formula	case	functional	remark	result
a-SiO2 with a surface OH coverage of 4.1 per nm²	reaction Ru(tmm)(CO)3 → Ru(tmm)(CO)2* + CO (Ru(tmm)(CO)3 = tricarbonyl(trimethylenemethane)ruthenium) at a full inhibitor layer of CF3COOH (bound by CF3COOH + OH* → C2O2F3* + H2O; 3.4 per nm²), 10 Pa gas pressure, 1.45 nm² cell	transition-state theory on r2SCAN+rVV10	not checked against measurements; an unconfirmed saddle; one patch of a glass that a learned potential made; the slab has a lower form; with estimated vibrations	log10 of the pre-exponential factor for the reaction from the adsorbed state in s⁻¹ at 250 °C 11.9; log10 of the rate constant from the adsorbed state in s⁻¹ at 250 °C -9.5
a-TiO2 with a surface OH coverage of 4.1 per nm²	reaction HfI4 → HfI3* + I*, 10 Pa gas pressure, 1.46 nm² cell	transition-state theory on r2SCAN+rVV10	this method missed its lab check on sticking probabilities; one patch of a glass that a learned potential made; with estimated vibrations	log10 of the pre-exponential factor for the reaction from the adsorbed state in s⁻¹ at 250 °C 12.5; log10 of the rate constant from the adsorbed state in s⁻¹ at 250 °C 4.9
bare tungsten(110)	reaction Hf(NMe2)4 → Hf(NMe2)3* + NMe2* (Hf(NMe2)4 = tetrakis(dimethylamido)hafnium) at a full inhibitor layer of 1-hexyne (bound by BuCCH → C6H9* + ½ H2; 5.4 per nm²), 10 Pa gas pressure, 1.48 nm² cell	transition-state theory on r2SCAN+rVV10	not checked against measurements; from a constrained structure, not a true saddle; with estimated vibrations	log10 of the pre-exponential factor for the reaction from the adsorbed state in s⁻¹ at 250 °C 8.2; log10 of the rate constant from the adsorbed state in s⁻¹ at 250 °C -51.9
amorphous Al2O3 with 7.2 OH per nm²	reaction WF6 → WF5* + F* at a full inhibitor layer of bis(dimethylamino)dimethylsilane (bound by SiMe2(NMe2)2 + H* → SiC4H12N* + C2H7N; 1.8 per nm²), less one molecule per cell,, 1.11 nm² cell, gas at 10 Pa	transition-state theory on r2SCAN+rVV10	not checked against measurements; from a constrained structure, not a true saddle; one patch of a glass that a learned potential made; other bonds change too; the slab has a lower form; the top may be a constrained point on the way into the layer; with estimated vibrations	log10 of the pre-exponential factor for the reaction from the adsorbed state in s⁻¹ at 400 °C 13.3; log10 of the rate constant from the adsorbed state in s⁻¹ at 400 °C 6.9
Si0.5Ge0.5(100)-(2×1), with one Cl on each dimer atom	reaction SiH2Cl2 → SiH2Cl* + Cl* (opening one of the surface's Si-Ge bonds), 1.22 nm² cell, gas at 10 Pa	transition-state theory on r2SCAN+rVV10	this method missed its lab check on sticking probabilities; a lower path may exist; one random arrangement of the alloy; with estimated vibrations	log10 of the pre-exponential factor for the reaction from the adsorbed state in s⁻¹ at 250 °C 11.4; log10 of the rate constant from the adsorbed state in s⁻¹ at 250 °C -11.4
bare molybdenum(110)	reaction [C4H9S]* + Mo(NMe2)4 → NMe2* + [C4H9S]Mo(NMe2)3 (Mo(NMe2)4 = tetrakis(dimethylamido)molybdenum) at a full inhibitor layer of butanethiol (bound by BuSH → C4H9S* + ½ H2; 5.9 per nm²), less one molecule per cell,, 10 Pa gas pressure, 1.54 nm² cell	transition-state theory on r2SCAN+rVV10	not checked against measurements; from a constrained structure, not a true saddle; its electronic state is in doubt; with estimated vibrations	log10 of the pre-exponential factor for the reaction from the adsorbed state in s⁻¹ at 250 °C 9.4; log10 of the rate constant from the adsorbed state in s⁻¹ at 250 °C -51.2
TiN(111) capped by 1 ML O in the next-layer N positions, with one in three O bearing H	reaction Ru(tmm)(CO)3 → Ru(tmm)(CO)2* + CO (Ru(tmm)(CO)3 = tricarbonyl(trimethylenemethane)ruthenium) at a full inhibitor layer of trimethoxy(propyl)silane (bound by Si(nPr)(OMe)3 + H* → SiC5H13O2* + CH4O; 1.8 per nm²), less one molecule per cell,, 10 Pa gas pressure, 1.62 nm² cell	transition-state theory on r2SCAN+rVV10	not checked against measurements; a spectator ligand has slipped on or left its metal; from a constrained structure, not a true saddle; other bonds change too; the top may be a constrained point on the way into the layer; with estimated vibrations	log10 of the pre-exponential factor for the reaction from the adsorbed state in s⁻¹ at 250 °C 13.3; log10 of the rate constant from the adsorbed state in s⁻¹ at 250 °C -7.3
bare ruthenium(0001)	reaction [C4H9S]* + CoCp(CO)2 → [C4H9S]Co(C5H5)(CO)* + CO (CoCp(CO)2 = dicarbonyl(cyclopentadienyl)cobalt) at a full inhibitor layer of butanethiol (bound by BuSH → C4H9S* + ½ H2; 5.7 per nm²), less one molecule per cell,, 10 Pa gas pressure, 1.57 nm² cell	transition-state theory on r2SCAN+rVV10	not checked against measurements; from a constrained structure, not a true saddle; the top may be a constrained point on the way into the layer; with estimated vibrations	log10 of the pre-exponential factor for the reaction from the adsorbed state in s⁻¹ at 250 °C 12.1; log10 of the rate constant from the adsorbed state in s⁻¹ at 250 °C 1.5
amorphous HfO2 with 6.7 OH per nm²	reaction O-H* + HfCl4 → O-HfCl3* + HCl at a full inhibitor layer of ethanol (bound by EtOH + OH* → C2H5O* + H2O; 5.9 per nm²), less one molecule per cell,, 1.19 nm² cell, gas at 10 Pa	transition-state theory on r2SCAN+rVV10	not checked against measurements; one patch of a glass that a learned potential made; with estimated vibrations	log10 of the pre-exponential factor for the reaction from the adsorbed state in s⁻¹ at 250 °C 11.4; log10 of the rate constant from the adsorbed state in s⁻¹ at 250 °C 2.8
amorphous Si3N4 with 4.3 NH2 and 4.3 NH per 100 Å² of surface	reaction Ru(tmm)(CO)3 → Ru(tmm)(CO)2* + CO (Ru(tmm)(CO)3 = tricarbonyl(trimethylenemethane)ruthenium) at a full inhibitor layer of benzoic acid (bound by PhCOOH + NH2* → C7H5O2* + NH3; 4.3 per nm²), less one molecule per cell,, 10 Pa gas pressure, 1.16 nm² cell	transition-state theory on r2SCAN+rVV10	not checked against measurements; a higher saddle may lie on the way; from a constrained structure, not a true saddle; its edge-sharing tetrahedra may be unusually reactive; one patch of a glass that a learned potential made; the slab has a lower form; with estimated vibrations	log10 of the pre-exponential factor for the reaction from the adsorbed state in s⁻¹ at 250 °C 13.5; log10 of the rate constant from the adsorbed state in s⁻¹ at 250 °C -15.8
non-crystalline RuO2 skin on Ru(0001) carrying 3.8 OH groups per nm² (native oxide of ruthenium, modelled)	reaction Hf(NMe2)4 → C8H23HfN4* + H* (by C-H scission; Hf(NMe2)4 = tetrakis(dimethylamido)hafnium) at a full inhibitor layer of aniline (bound by aniline + OH* → C6H6N* + H2O; 3.8 per nm²), 10 Pa gas pressure, 1.57 nm² cell	transition-state theory on r2SCAN+rVV10	not checked against measurements; an unconfirmed saddle; one patch of a glass that a learned potential made; with estimated vibrations	log10 of the pre-exponential factor for the reaction from the adsorbed state in s⁻¹ at 250 °C 10.0
pristine C54-TiSi2(001)	reaction MoCp2H2 → MoH2(C5H5)* + C5H5* (MoCp2H2 = bis(cyclopentadienyl)dihydridomolybdenum), 10 Pa gas pressure, 1.57 nm² cell	transition-state theory on r2SCAN+rVV10	this method missed its lab check on sticking probabilities; a higher saddle may lie on the way; other bonds change too; the adsorbed molecule has a nearly broken bond; the slab has a lower form; with estimated vibrations	log10 of the pre-exponential factor for the reaction from the adsorbed state in s⁻¹ at 250 °C 13.6; log10 of the rate constant from the adsorbed state in s⁻¹ at 250 °C 2.2
bare copper(111)	reaction Zr(NMe2)4 → Zr(NMe2)3* + NMe2* (Zr(NMe2)4 = tetrakis(dimethylamido)zirconium) at a full inhibitor layer of butanethiol (bound by BuSH → C4H9S* + ½ H2; 6.1 per nm²), less one molecule per cell,, 10 Pa gas pressure, 1.48 nm² cell	transition-state theory on r2SCAN+rVV10	not checked against measurements; a higher saddle may lie on the way; a surface atom is drawn up, over an unknown barrier; an unconfirmed saddle; with estimated vibrations	log10 of the pre-exponential factor for the reaction from the adsorbed state in s⁻¹ at 250 °C 9.2; log10 of the rate constant from the adsorbed state in s⁻¹ at 250 °C -26.8
hydroxylated (-111) surface of monoclinic ZrO2, with 4.5 bridging OH groups per nm²	reaction Ru(tmm)(CO)3 → Ru(tmm)(CO)2* + CO (Ru(tmm)(CO)3 = tricarbonyl(trimethylenemethane)ruthenium) at a full inhibitor layer of acetic acid (bound by AcOH + OH* → C2H3O2* + H2O; 4.5 per nm²), 10 Pa gas pressure, 1.33 nm² cell	transition-state theory on r2SCAN+rVV10	not checked against measurements; from a constrained structure, not a true saddle; with estimated vibrations	log10 of the pre-exponential factor for the reaction from the adsorbed state in s⁻¹ at 250 °C 13.1; log10 of the rate constant from the adsorbed state in s⁻¹ at 250 °C -21.0
a-Ta2O5 with a surface OH coverage of 4.7 per nm²	reaction SiMe3(NMe2) → SiMe3* + NMe2* (SiMe3(NMe2) = (dimethylamino)trimethylsilane), 10 Pa gas pressure, 1.27 nm² cell	transition-state theory on r2SCAN+rVV10	this method missed its lab check on sticking probabilities; one patch of a glass that a learned potential made; the slab has a lower form; with estimated vibrations	log10 of the pre-exponential factor for the reaction from the adsorbed state in s⁻¹ at 250 °C 14.7; log10 of the rate constant from the adsorbed state in s⁻¹ at 250 °C 6.1